First-principles data

According to r²SCAN+U, FrCoFeF6 (Imma) has a volume per atom of 16.1 Å³/atom.